r²SCAN run on barium strontium oxide Ba5SrO6 [C2/m] finished: density = 5.85 g/cm³, energy above competing phases = 13 meV/atom, cohesive energy = 5.20 eV/atom
r2SCAN+rVV10 run on Mg3SbN [Pm-3m] finished: density = 4.26 g/cm³, energy above competing phases = -57 meV/atom, cohesive energy = 3.39 eV/atom
r²SCAN run on thallium gadolinium tungsten oxide TlGdW2O8 [I-4] finished: density = 8.14 g/cm³, energy above competing phases = 95 meV/atom, cohesive energy = 6.19 eV/atom
r2SCAN+rVV10 run on Cd3Te2F2 [P42/nmc] finished: density = 6.02 g/cm³, energy above competing phases = 101 meV/atom, cohesive energy = 2.80 eV/atom
r2SCAN+rVV10 run on CuHgBeAlTe4 [Pc] finished: density = 6.15 g/cm³, energy above competing phases = 9 meV/atom, cohesive energy = 3.16 eV/atom
r²SCAN run on intermetallic Pr2Y3Pt2Bi [I-42m] finished: density = 8.62 g/cm³, energy above competing phases = 51 meV/atom, states at Fermi level = 0.92 per eV per atom
GGA-PBEsol run on tantalum vanadium indium carbide TaV2In2C2 [P-3m1] finished: density = 9.09 g/cm³, energy above competing phases = 20 meV/atom, states at Fermi level = 0.53 per eV per atom
r²SCAN run on intermetallic MnNi2Ag3 [Fd-3m] finished: density = 9.46 g/cm³, energy above competing phases = 163 meV/atom, cohesive energy = 3.48 eV/atom, states at Fermi level = 0.36 per eV per atom
r²SCAN run on RbMnZnAs2 [I-4m2] finished: density = 4.80 g/cm³, energy above competing phases = -16 meV/atom, cohesive energy = 2.79 eV/atom, states at Fermi level = 0.29 per eV per atom
r²SCAN run on YGeTe3 [C2/m] finished: density = 5.02 g/cm³, energy above competing phases = -12 meV/atom, cohesive energy = 3.85 eV/atom
r²SCAN run on Be2SbI [I-42d] finished: density = 4.58 g/cm³, energy above competing phases = 219 meV/atom, cohesive energy = 2.89 eV/atom
r²SCAN run on Li4Ba6Mg2NF17 [Cmmm] finished: density = 5.17 g/cm³, energy above competing phases = 35 meV/atom, cohesive energy = 4.99 eV/atom
r²SCAN run on NiAl3Si2O10 [Pnn2] finished: density = 3.42 g/cm³, energy above competing phases = 13 meV/atom, cohesive energy = 6.17 eV/atom
r²SCAN run on NaPd8Se4Br8 [P-4m2] finished: density = 5.54 g/cm³, energy above competing phases = 25 meV/atom, cohesive energy = 3.12 eV/atom, states at Fermi level = 0.28 per eV per atom
r2SCAN+rVV10 run on yttrium oxysulfate [C2/c] finished: density = 4.85 g/cm³, energy above competing phases = -79 meV/atom, cohesive energy = 6.23 eV/atom
r²SCAN run on lithium copper gallium oxide LiCuGa2O4 [P-3m1] finished: density = 5.79 g/cm³, energy above competing phases = 26 meV/atom, cohesive energy = 4.66 eV/atom
r2SCAN+rVV10 run on LiCd2InSe2S2 [Pmc21] finished: density = 4.65 g/cm³, energy above competing phases = 26 meV/atom, cohesive energy = 3.21 eV/atom
r²SCAN run on intermetallic ErNi6Pt24Pb [P4/mmm] finished: density = 18.60 g/cm³, energy above competing phases = 43 meV/atom, states at Fermi level = 0.90 per eV per atom
r2SCAN+rVV10 run on alacranite (As8S9) finished: density = 3.45 g/cm³, energy above competing phases = 5 meV/atom, cohesive energy = 3.23 eV/atom; vs expt.: density 3.43 g/cm³ (alacranite, calculated from cell, X-ray cell)
r2SCAN+rVV10 run on Ca3CdZnAs2S2 [P2/m] finished: density = 4.18 g/cm³, energy above competing phases = 30 meV/atom, cohesive energy = 3.94 eV/atom
r²SCAN run on Sn3I4Br2 [Fdd2] finished: density = 4.37 g/cm³, energy above competing phases = 27 meV/atom, cohesive energy = 2.55 eV/atom
r²SCAN run on KTi9Nb3Al2Sn2Bi2 [C2/m] finished: density = 6.25 g/cm³, energy above competing phases = 49 meV/atom, cohesive energy = 4.56 eV/atom, states at Fermi level = 0.83 per eV per atom
r²SCAN run on Ti6GaC3 [P21/m] finished: density = 4.97 g/cm³, energy above competing phases = 106 meV/atom, cohesive energy = 6.10 eV/atom, states at Fermi level = 0.49 per eV per atom
r²SCAN run on double perovskite Sr2NdBiO6 finished: density = 6.65 g/cm³, energy above competing phases = -25 meV/atom
r²SCAN run on thallium indium chloride TlInCl2 [P213] finished: density = 5.64 g/cm³, energy above competing phases = 45 meV/atom, cohesive energy = 2.82 eV/atom
r2SCAN+rVV10 run on ordered BeGa0.5Al0.5AsTe [Pm] finished: density = 4.79 g/cm³, energy above competing phases = 23 meV/atom, cohesive energy = 3.68 eV/atom
r²SCAN run on H-type La2Si2O7 [P-1] finished: density = 5.09 g/cm³, energy above competing phases = -45 meV/atom, cohesive energy = 6.86 eV/atom; vs expt.: La2Si2O7 (monoclinic, P21/c): density 4.85 g/cm³
r²SCAN run on scandium nickel antimonide Sc2NiSb2 [P-4m2] finished: density = 6.00 g/cm³, energy above competing phases = 48 meV/atom, cohesive energy = 4.55 eV/atom, states at Fermi level = 0.16 per eV per atom
r²SCAN run on titanium tantalum tungsten carbide TiTaWC3 [P3m1] finished: density = 11.79 g/cm³, energy above competing phases = 136 meV/atom, cohesive energy = 7.77 eV/atom, states at Fermi level = 0.35 per eV per atom
r²SCAN run on HfTa2Ir2CuInSn2 [Imm2] finished: density = 12.51 g/cm³, energy above competing phases = 56 meV/atom, cohesive energy = 5.94 eV/atom
r2SCAN+rVV10 run on silver gallium chromium selenide Ag2GaCrSe4 [C2] finished: density = 5.64 g/cm³, energy above competing phases = 151 meV/atom, cohesive energy = 3.39 eV/atom, states at Fermi level = 0.18 per eV per atom
r²SCAN run on Hf21TlGe2C14Sb12 [R-3] finished: density = 9.26 g/cm³, energy above competing phases = 33 meV/atom, cohesive energy = 6.39 eV/atom, states at Fermi level = 0.14 per eV per atom